Calculated properties

Task: estimate the PET-OMat-S+D3(BJ) (machine-learned potential) result for Bi$_6$As$_2$SbS$_{11}$ (P1) (far pair) (remark: doubtful: the cells may differ in a second way, such as a distortion that only some of them made, so their differences needn't come from the stated change).
Answer: energy of the pair relative to the two isolated defects -1.195 eV